Computed values

When AlN (P63mc) with Ga on 2.78% of the Al sites (1.3×10²¹ cm⁻³) (periodic array of neutral dopants, at the undoped r2SCAN lattice, no spin-orbit coupling) is calculated with LAK on r2SCAN geometries (remark: not checked against measurements), the theoretical forbidden energy gap of the dopant-free host is 5.365 eV and the theoretical occupied–unoccupied gap of the doped cell on the sampled k-grid is 5.281 eV.
When an antiparallel bilayer of MoGe2N4 with its upper layer shifted 7/12 of the cell's long diagonal from AbBcBbA AcCbCcA stacking (sites lettered from the bottom, anions in capitals, AbBcBbA BaAcAaB is at 1/3) is calculated with r2SCAN+rVV10 (remark: not checked against measurements), the energy relative to AbBcBbA BaAcAaB stacking is 49.89 meV per unit cell and the interlayer spacing d (between the facing atomic planes) is 2.978 Å.
When the etch step (*O)SiF3 + HF(g) + MeOH(g) → *OH + CH3OH(g) + SiF4(g) (HF breaking the last Si-O back bond, with MeOH as the proton's relay; once the site has reacted with 1 HF) on α-quartz SiO2(0001) surface with 9.7 geminal OH groups per nm² (1.44 nm² surface cell) is calculated with r2SCAN+rVV10, the change in outward dipole moment per cell after the reaction step and removal of any gaseous product, relative to the surface before the step is 0.04 e Å.
We ran harmonic transition-state theory on RPBE//rev-vdW-DF2 on the reaction Al(C2H5)3* → Al(C2H5)2* + C2H5* on Al-terminated Al3Ti(110) precovered with 2.9 CH3CH(CH3)O per nm² (1.4 nm² cell) (remark: the layer rearranges into a lower form than its reference; any barrier to entering the layer is left out; may be too fast, as any rise to the separated fragments isn't counted) and found that its log10 of the reactive sticking probability at 300 °C, assuming no blocking by the layer is -21.8.
When ruthenium at the zirconium position in monoclinic ZrO2 (space group P21/c) (charge -3, spin 1/2, about C1 symmetry, nucleus: Zr with 7 O at 1.98 to 2.30 Å, 3.65 Å from the atom with the most spin) is calculated with DFT-HSE06 (remark: hardly checked against measurements for such a metal; this charge is never the stable one; the isotropic part is numerically unsure by about 3 MHz; the isotropic part lacks core polarization), the zirconium-91 principal hyperfine coupling (smallest in magnitude) is 1.63 MHz, the intermediate-magnitude principal value of the ⁹¹Zr hyperfine tensor is 2.56 MHz and the ⁹¹Zr hyperfine interaction tensor eigenvalue of greatest magnitude is 3.30 MHz.
When the surface reaction IrF6_ads → IrF5_ads + F_ads on Ir(111) with 5.8 × 10¹⁴ cm⁻² of preadsorbed CO (surface cell area 1.03 nm²) is calculated with rev-vdW-DF2, the d(Ir–F) at the transition state for the bond being cleaved is 2.64 Å, the absolute value of the transition-state imaginary frequency, frozen slab is 103 cm^-1, the net atomic Bader charges summed over the adsorbate in the transition state is -1.48 e and the ΔZPE‡ (forward) is -0.01 eV.
We ran ωB97M-V/SMD//B3LYP-D4 on the wet-etch step in which HF in water breaks the Si-Ge bond of the SiGe cluster model Si(OH)3-Ge(GeH3)3 (associative attack at 1 molar etchant, with 3 more water molecules included explicitly) (remark: this method missed its lab check) and found that its product complex (PC) electronic energy relative to infinitely separated reactants is -147.1 kJ/mol.
When the Cl_O defect in a-In-Ga-Zn-O with a cation ratio of In:Ga:Zn = 1:1:2 (oxygen position formerly bound to zinc at 1.94 and 2.00 Å, indium at 2.12 Å and gallium at 2.14 Å, Fermi level at the bottom of the conduction band, relative to half a molecule each of Cl2 and O2) is calculated with DFT-HSE06 (remark: a learned potential made the glass; not checked against measurements; one site in one model; includes a lasting rearrangement of the glass), the E_form, charge state +1 is 1.49 eV.
We ran transition-state theory on rev-vdW-DF2//r2SCAN+rVV10 on the etch step (*Si)2(*SiCl)SiCl + ClF(g) → (*Si)2SiClF + *SiCl2 (ClF breaking the Si-Si dimer bond) on Si(100)(2×1) with two Cl atoms per dimer (one on each Si) (1.18 nm² surface cell) (remark: r2SCAN+rVV10 missed its lab check on barriers; a lower path may exist; for an etchant aimed at that atom, though a free one may go elsewhere) and found that its decadic logarithm of the barrier-crossing frequency per vacant site in s⁻¹ from the gas at 1 Torr and 25 °C is -3.3, its decadic logarithm of the barrier-crossing frequency per vacant site in s⁻¹ from the gas at 1 Torr and 250 °C is -0.9, its decadic logarithm of the barrier-crossing frequency per vacant site in s⁻¹ from the gas at 1 Torr and 600 °C is 0.6, its common logarithm of the rate coefficient in s⁻¹ for crossing the barrier from the adsorbed state at 25 °C is 3.4 and its common logarithm of the rate coefficient in s⁻¹ for crossing the barrier from the adsorbed state at 250 °C is 7.1.
We ran HSE06 + transition-state theory with a kT/h prefactor on a •Si≡O_3 centre near the Si(111)/SiO2 interface (model 2) (1.2 Å into the amorphous SiO2 from interface 1, total charge 0, reaction: Si• + H2 → Si-H + H) (remark: one path at one site in one model; this method missed its lab check) and found that its log10 kf (kf in s⁻¹, ZPE-corrected) at 125 °C is 8.9 and its log10 kf (kf in s⁻¹, ZPE-corrected) at 400 °C is 10.8.
We ran DFT-HSE06 on defect complex V_O + 2 F near the heterointerface of an amorphous HfO2 film on amorphous Al2O3 (0.1 angstroms inside the Al2O3 (amorphous) from interface 1) (remark: one site in one model; a nearby site is lower; a lower state of another sort isn't counted; includes a wider rearrangement of the stack; its depth differs with its charge; not checked against measurements) and found that its total binding energy with respect to 2 isolated F atoms (positive = stable), with the charge state held at +1 is 10.20 eV.
When the etch step (*Ge)2GeCl2 + HF(g) → (*Ge)GeCl2F + *GeH (HF breaking the Ge-Ge back bond; once the site has reacted with 1 Cl2) on Ge(100)(2×1) with two Cl atoms per dimer (one on each Ge) (1.28 nm² surface cell) is calculated with r2SCAN+rVV10 (remark: not checked against measurements; includes the strain of a crowded layer), the reactant adsorption energy (negative if bound) is -0.39 eV and the E(product) − E(separated reactants) is -0.81 eV.
We ran LAK on r2SCAN geometries on Zn-site-doped InGaZnO4 (R3m, Sn/(Sn + Zn) = 6.25 at.%, N_Sn = 7.7×10²⁰ cm⁻³) (ordered uncharged dopants in a crystal with separate gallium and zinc layers, r2SCAN-optimized lattice of the undoped material, spin-orbit effects ignored) (remark: not checked against measurements) and found that its height of the Fermi level above the conduction band bottom for rigid-band doping of the pure crystal to the same free-electron density is 1.387 eV and its Fermi-level DOS of the undoped crystal in the rigid-band approximation (RBA) at the same electron density n is 2.2e+21 per eV per cm³.
We ran PBEsol ΔSCF on HSE06 geometries on an O atom (bonded to 2 Si at 1.61 to 1.66 Å with an angle of 122°; 4.2 Å from the defect's centre; 1.6 Å into the amorphous SiO2 from the interface) at an O vacancy (charge +2; 0.4 Å into the orthorhombic Hf0.5Zr0.5O2 from the interface) in a stack of layer of (100)-oriented o-Hf0.5Zr0.5O2 with an amorphous SiO2 underlayer (remark: atoms' shifts narrowly missed their lab check; one small model of the interface; the alloy is an ordered stand-in; includes this model's interface dipole) and found that its O 1s core-level shift from the average line within undefected orthorhombic-phase Hf0.5Zr0.5O2 is 2.19 eV, its initial-state term of the O 1s binding-energy shift relative to the average line in the orthorhombic Hf0.5Zr0.5O2 without the defect is 0.89 eV and its final-state contribution to the O 1s core-level shift relative to the average line inside defect-free orthorhombic Hf0.5Zr0.5O2 is 1.30 eV.
We ran DFT-PBEsol on tungsten at the coincidence-lattice interface between Ir(111) and the N-terminated (000-1) face of wurtzite-structure AlN (one solute per 0.77 nm² of interface, lattice-matched at 4:3 surface cells with a 30° twist, mismatch strain of 1% and 1% taken up by AlN) (remark: the same calculation in r2SCAN missed its lab check; an idealized interface, with no sites tried inside the AlN; the fracture surfaces are metastable) and found that its solute-induced change in the work of separation per solute atom in the Rice-Wang model, solute on the Ir side after fracture (negative = embrittling) is -0.13 eV.
When the reaction CH3CH2OH* → CH3CHOH* + H* on Rh(111) precovered with 2.5 Me-amd per nm² (1.57 nm² cell, Me-amd: N,N'-dimethylacetamidinate) is calculated with optB88-vdW//rev-vdW-DF2 (remark: not checked against measurements), the energy change of the surface reaction, each species adsorbed on its own is 0.10 eV.
We ran r2SCAN+rVV10//rev-vdW-DF2 on the dissociation of adsorbed CH3N(CH2)NH into adsorbed CH3N(CH)NH and H on Pt(111) (remark: not checked against measurements) and found that its energy change of the surface reaction, each species adsorbed on its own is -0.04 eV.
When the etch step *W + *OH + HF(g) → *W-F + H2O(g) (HF turning OH into H2O; once the site has reacted with 1 HF) on bare monoclinic WO3(001) (1.08 nm² cell) is calculated with rev-vdW-DF2//r2SCAN+rVV10 (remark: not checked against measurements; a better way to the gas may need less), the E_des of the gaseous product is 2.05 eV.
We ran DFT-HSE06 on interstitial hydrogen near the 4H-SiC(1-100)/SiO2 interface (distance to interface 2 = 5.6 Å, in a-SiO2, CN(O) = 1 at q = +1, CN(O) = 1 at q = -1) (remark: one site in one model; includes a wider rearrangement of the stack; its rebonding leaves an atom further out short of a bond; involves a charge that breaks a bond of the interface's own; the H stays a proton, with its electrons on the stack's own atoms; not converged with the cell's size; its depth differs with its charge; this method missed its lab check) and found that its thermodynamic transition level ε(+1/-1) relative to the 4H-SiC valence band maximum is 1.22 eV, its depth of the +1/-1 charge transition level below the conduction band edge of 4H-SiC is 1.91 eV, its Fermi level above the amorphous SiO2 VBM at which charge states +1 and -1 have equal formation energy is 3.57 eV and its conduction band minimum of amorphous SiO2 minus the (+1/-1) charge transition level is 3.90 eV.
We ran PBE0-D3(BJ)//ωB97X-D3(BJ) on the gas-phase oxidative addition Cu(acac) + SiH2Cl2 → CuH(SiHCl2)(acac) (acac: acetylacetonate) (remark: the same calculation in ωB97M-V missed its lab check on transition metals' reaction enthalpies; a species has a lower, rearranged form; a species is a high-lying triplet, not what would really form) and found that its reaction enthalpy ΔHr (298 K) is 154.3 kJ/mol.
When the reaction ZrHCpCl2* → ZrCpCl2* + H* on Al-terminated D023-ZrAl3(110) is calculated with harmonic transition-state theory on optB88-vdW//rev-vdW-DF2 (remark: the same calculation in rev-vdW-DF2 missed its lab check on barriers), the 200 °C forward rate constant, log10(k/s⁻¹) is 8.8, the 300 °C forward rate constant, log10(k/s⁻¹) is 9.6, the 400 °C forward rate constant, log10(k/s⁻¹) is 10.2 and the log10 of the reverse rate constant in s⁻¹ at 300 °C, per site at unit coverages is 10.7.
When a surface Hf atom (bonded to 3 O and 4 F, and to N of the adsorbate; 2.2 Å below the adsorbate-free surface's top heavy atom) beside intact adsorbed N2H4 on HfO2(-111) (monoclinic, fluorinated, F coverage 18.3 nm⁻²) (adsorbed at an areal density of 0.76/nm²) is calculated with r2SCAN ΔSCF on r2SCAN+rVV10 geometries (remark: its lab check passed, but had no case like this; the surface is metastable, as it has a lower form; a bond of the surface opens; less sure for a transition metal in a compound), the Hf 4f7/2 chemical shift referenced to the substrate's own Hf 4f7/2 line is 0.88 eV, the Hf 4f7/2 initial-state shift vs. the substrate line is 0.65 eV and the ΔBE_final(Hf 4f7/2) vs. substrate peak is 0.23 eV.
When interstitial oxygen diffusion in MoN (space group Pnma) (kick-out configuration with O in place of N at the energy minimum, transport along the fastest axis [010], 1 bar O2 atmosphere, hypothetical dilute solution with no compound forming) is calculated with PBEsol + harmonic transition-state theory on rescaled r2SCAN geometries and vibrations (remark: not checked against measurements; the defect's cell may have distorted, which slightly raises its energy; the lowest interstitial has a host atom off its site, which may take a high barrier to reach; in the undisturbed crystal it would dissolve less, bind to vacancies much more strongly and perhaps move faster; the small cell strains the saddle, raising its energy; one saddle of the network is mostly a move of host atoms, with an assumed prefactor; one hop wasn't confirmed by a DFT saddle, so a barrier may be higher; a lower path may have been missed; reaching this path from the most stable site may cost more), the base-10 logarithm of the permeability in atoms per meter per second at 100 °C is -35.4, the base-10 logarithm of the permeability in atoms per meter per second at 400 °C is -11.9 and the base-10 logarithm of the permeability in atoms per meter per second at 800 °C is -1.0.
We ran HSE06 on r2SCAN geometries on an In atom (neighbours O at 2.08, 2.10, 2.18 and 2.20 Å; H at 1.76 Å; nearest metal Ga at 2.98 Å; 1.76 Å from the defect) at interstitial H (charge -1; as H on metal; nearest metals In at 1.8 Å, Ga at 2.5 Å, Ga at 2.7 Å, Ga at 2.9 Å and Ga at 3.0 Å) in non-crystalline In-Ga oxide of metal composition In:Ga = 1:5 (remark: such values missed their lab check, which had only other elements; a learned potential made the glass; usually not the lowest form at this charge; the sign means little, as η is near 1) and found that its ¹¹⁵In quadrupole coupling C_Q (eQV_zz/h) is 428 MHz and its electric field gradient asymmetry parameter is 0.98.